According to r2SCAN+rVV10, amorphous (ZnO)<sub>0.43</sub>(SnO<sub>2</sub>)<sub>0.4</sub>(HfO<sub>2</sub>)<sub>0.17</sub> (remark: a learned potential made the glass) has a mean Born effective charge (BEC) on hafnium atoms of 4.94 e, a mean Born effective charge (BEC) on oxygen atoms of -2.18 e, a mean Born effective charge (BEC) on tin atoms of 4.07 e and a mean Born effective charge (BEC) on zinc atoms of 2.21 e. According to r2SCAN+rVV10, amorphous Hf39Zr27La26Al8 oxynitride with 42% N (remark: a learned potential made the glass) has a mean Born effective charge (BEC) on aluminum atoms of 2.79 e, a mean Born effective charge (BEC) on hafnium atoms of 4.58 e, a mean Born effective charge (BEC) on lanthanum atoms of 4.26 e, a mean Born effective charge (BEC) on nitrogen atoms of -3.23 e, a mean Born effective charge (BEC) on oxygen atoms of -2.68 e and a mean Born effective charge (BEC) on zirconium atoms of 4.79 e. According to r2SCAN+rVV10, amorphous (HfO<sub>2</sub>)<sub>0.777</sub>(SiO<sub>2</sub>)<sub>0.093</sub>(ZrO<sub>2</sub>)<sub>0.093</sub>(Ta<sub>2</sub>O<sub>5</sub>)<sub>0.036</sub> (remark: a learned potential made the glass) has a mean Born effective charge (BEC) on hafnium atoms of 5.03 e, a mean Born effective charge (BEC) on oxygen atoms of -2.44 e, a mean Born effective charge (BEC) on silicon atoms of 3.66 e, a mean Born effective charge (BEC) on tantalum atoms of 5.96 e and a mean Born effective charge (BEC) on zirconium atoms of 5.07 e. According to r2SCAN+rVV10, amorphous (B<sub>2</sub>O<sub>3</sub>)<sub>0.208</sub>(Y<sub>2</sub>O<sub>3</sub>)<sub>0.181</sub>(ZrO<sub>2</sub>)<sub>0.333</sub>(SiO<sub>2</sub>)<sub>0.278</sub> (remark: a learned potential made the glass) has a mean Born effective charge (BEC) on boron atoms of 2.28 e, a mean Born effective charge (BEC) on oxygen atoms of -2.03 e, a mean Born effective charge (BEC) on silicon atoms of 3.38 e, a mean Born effective charge (BEC) on yttrium atoms of 3.80 e and a mean Born effective charge (BEC) on zirconium atoms of 4.82 e. At the r2SCAN+rVV10 level, amorphous Ge<sub>32</sub>As<sub>32</sub>Se<sub>36</sub> (at.%) (remark: a learned potential made the glass) shows a mean Born effective charge (BEC) on arsenic atoms of 0.00 e, a mean Born effective charge (BEC) on germanium atoms of 1.92 e and a mean Born effective charge (BEC) on selenium atoms of -1.70 e. At the r2SCAN+rVV10 level, amorphous Si29Sn29In26Zn16 oxide (remark: a learned potential made the glass) shows a mean Born effective charge (BEC) on indium atoms of 3.31 e, a mean Born effective charge (BEC) on oxygen atoms of -1.93 e, a mean Born effective charge (BEC) on silicon atoms of 3.33 e, a mean Born effective charge (BEC) on tin atoms of 3.91 e and a mean Born effective charge (BEC) on zinc atoms of 2.19 e. According to r2SCAN+rVV10, amorphous Ge34S36Te30 (remark: a learned potential made the glass) has a mean Born effective charge (BEC) on germanium atoms of 2.41 e, a mean Born effective charge (BEC) on sulfur atoms of -1.79 e and a mean Born effective charge (BEC) on tellurium atoms of -0.59 e. At the r2SCAN+rVV10 level, amorphous (HfO<sub>2</sub>)<sub>0.809</sub>(Al<sub>2</sub>O<sub>3</sub>)<sub>0.064</sub>(ZrO<sub>2</sub>)<sub>0.128</sub> (remark: a learned potential made the glass) shows a mean Born effective charge (BEC) on aluminum atoms of 3.05 e, a mean Born effective charge (BEC) on hafnium atoms of 5.00 e, a mean Born effective charge (BEC) on oxygen atoms of -2.46 e and a mean Born effective charge (BEC) on zirconium atoms of 5.06 e. According to r2SCAN+rVV10, amorphous (Ta<sub>2</sub>O<sub>5</sub>)<sub>0.786</sub>(SiO<sub>2</sub>)<sub>0.214</sub> (remark: a learned potential made the glass) has a mean Born effective charge (BEC) on oxygen atoms of -2.42 e, a mean Born effective charge (BEC) on silicon atoms of 3.90 e and a mean Born effective charge (BEC) on tantalum atoms of 6.19 e. According to r2SCAN+rVV10, amorphous (HfO<sub>2</sub>)<sub>0.545</sub>(Al<sub>2</sub>O<sub>3</sub>)<sub>0.162</sub>(La<sub>2</sub>O<sub>3</sub>)<sub>0.136</sub>(ZrO<sub>2</sub>)<sub>0.156</sub> (remark: a learned potential made the glass) has a mean Born effective charge (BEC) on aluminum atoms of 2.93 e, a mean Born effective charge (BEC) on hafnium atoms of 4.80 e, a mean Born effective charge (BEC) on lanthanum atoms of 4.20 e, a mean Born effective charge (BEC) on oxygen atoms of -2.38 e and a mean Born effective charge (BEC) on zirconium atoms of 4.92 e. According to r2SCAN+rVV10, amorphous (Al<sub>2</sub>O<sub>3</sub>)<sub>0.626</sub>(TiO<sub>2</sub>)<sub>0.374</sub> (remark: a learned potential made the glass) has a mean Born effective charge (BEC) on aluminum atoms of 2.94 e, a mean Born effective charge (BEC) on oxygen atoms of -2.01 e and a mean Born effective charge (BEC) on titanium atoms of 4.24 e. According to r2SCAN+rVV10, amorphous Si53N30H17 at 2.178 g/cm³ (remark: a learned potential made the glass) has a mean Born effective charge (BEC) on hydrogen atoms of -0.36 e, a mean Born effective charge (BEC) on nitrogen atoms of -2.74 e and a mean Born effective charge (BEC) on silicon atoms of 1.68 e. According to r2SCAN+rVV10, amorphous Si<sub>0.9</sub>Y<sub>0.1</sub>O<sub>0.549</sub>N<sub>0.934</sub> (remark: a learned potential made the glass) has a mean Born effective charge (BEC) on nitrogen atoms of -2.33 e, a mean Born effective charge (BEC) on oxygen atoms of -1.97 e, a mean Born effective charge (BEC) on silicon atoms of 3.22 e and a mean Born effective charge (BEC) on yttrium atoms of 3.66 e. At the r2SCAN+rVV10 level, amorphous (In<sub>2</sub>O<sub>3</sub>)<sub>0.51</sub>(Ga<sub>2</sub>O<sub>3</sub>)<sub>0.32</sub>(Al<sub>2</sub>O<sub>3</sub>)<sub>0.17</sub> (remark: a learned potential made the glass) shows a mean Born effective charge (BEC) on aluminum atoms of 2.82 e, a mean Born effective charge (BEC) on gallium atoms of 2.94 e, a mean Born effective charge (BEC) on indium atoms of 3.22 e and a mean Born effective charge (BEC) on oxygen atoms of -2.04 e. At the r2SCAN+rVV10 level, amorphous (GeO<sub>2</sub>)<sub>0.913</sub>(Al<sub>2</sub>O<sub>3</sub>)<sub>0.087</sub> (remark: a learned potential made the glass) shows a mean Born effective charge (BEC) on aluminum atoms of 2.74 e, a mean Born effective charge (BEC) on germanium atoms of 3.30 e and a mean Born effective charge (BEC) on oxygen atoms of -1.67 e. According to r2SCAN+rVV10, amorphous Hf76Ge24 oxide (remark: a learned potential made the glass) has a mean Born effective charge (BEC) on germanium atoms of 3.64 e, a mean Born effective charge (BEC) on hafnium atoms of 4.89 e and a mean Born effective charge (BEC) on oxygen atoms of -2.30 e. According to r2SCAN+rVV10, amorphous Si77Y18B5 oxide (remark: a learned potential made the glass) has a mean Born effective charge (BEC) on boron atoms of 2.16 e, a mean Born effective charge (BEC) on oxygen atoms of -1.71 e, a mean Born effective charge (BEC) on silicon atoms of 3.23 e and a mean Born effective charge (BEC) on yttrium atoms of 3.50 e. According to r2SCAN+rVV10, amorphous (HfO<sub>2</sub>)<sub>0.46</sub>(ZrO<sub>2</sub>)<sub>0.29</sub>(BaO)<sub>0.25</sub> (remark: a learned potential made the glass) has a mean Born effective charge (BEC) on barium atoms of 2.81 e, a mean Born effective charge (BEC) on hafnium atoms of 4.72 e, a mean Born effective charge (BEC) on oxygen atoms of -2.44 e and a mean Born effective charge (BEC) on zirconium atoms of 4.75 e. At the r2SCAN+rVV10 level, amorphous Si76B24 oxynitride with 5% N (remark: a learned potential made the glass) shows a mean Born effective charge (BEC) on boron atoms of 2.14 e, a mean Born effective charge (BEC) on nitrogen atoms of -1.87 e, a mean Born effective charge (BEC) on oxygen atoms of -1.61 e and a mean Born effective charge (BEC) on silicon atoms of 3.23 e. At the r2SCAN+rVV10 level, amorphous Hf<sub>0.84</sub>Mg<sub>0.16</sub>O<sub>1.315</sub>N<sub>0.35</sub> (remark: a learned potential made the glass) shows a mean Born effective charge (BEC) on hafnium atoms of 4.84 e, a mean Born effective charge (BEC) on magnesium atoms of 2.17 e, a mean Born effective charge (BEC) on nitrogen atoms of -3.10 e and a mean Born effective charge (BEC) on oxygen atoms of -2.53 e. According to r2SCAN+rVV10, amorphous (HfO<sub>2</sub>)<sub>0.388</sub>(ZrO<sub>2</sub>)<sub>0.362</sub>(La<sub>2</sub>O<sub>3</sub>)<sub>0.131</sub>(Nb<sub>2</sub>O<sub>5</sub>)<sub>0.119</sub> (remark: a learned potential made the glass) has a mean Born effective charge (BEC) on hafnium atoms of 5.00 e, a mean Born effective charge (BEC) on lanthanum atoms of 4.36 e, a mean Born effective charge (BEC) on niobium atoms of 5.54 e, a mean Born effective charge (BEC) on oxygen atoms of -2.53 e and a mean Born effective charge (BEC) on zirconium atoms of 5.20 e. According to r2SCAN+rVV10, amorphous (La<sub>2</sub>O<sub>3</sub>)<sub>0.393</sub>(TiO<sub>2</sub>)<sub>0.519</sub>(Y<sub>2</sub>O<sub>3</sub>)<sub>0.089</sub> (remark: a learned potential made the glass) has a mean Born effective charge (BEC) on lanthanum atoms of 4.21 e, a mean Born effective charge (BEC) on oxygen atoms of -2.51 e, a mean Born effective charge (BEC) on titanium atoms of 4.30 e and a mean Born effective charge (BEC) on yttrium atoms of 3.88 e. According to r2SCAN+rVV10, amorphous (SiO<sub>2</sub>)<sub>0.683</sub>(La<sub>2</sub>O<sub>3</sub>)<sub>0.22</sub>(TiO<sub>2</sub>)<sub>0.098</sub> (remark: a learned potential made the glass) has a mean Born effective charge (BEC) on lanthanum atoms of 4.03 e, a mean Born effective charge (BEC) on oxygen atoms of -1.97 e, a mean Born effective charge (BEC) on silicon atoms of 3.27 e and a mean Born effective charge (BEC) on titanium atoms of 3.95 e. According to r2SCAN+rVV10, amorphous Si76B24 oxynitride with 62% N (remark: a learned potential made the glass) has a mean Born effective charge (BEC) on boron atoms of 2.04 e, a mean Born effective charge (BEC) on nitrogen atoms of -2.18 e, a mean Born effective charge (BEC) on oxygen atoms of -1.86 e and a mean Born effective charge (BEC) on silicon atoms of 3.26 e.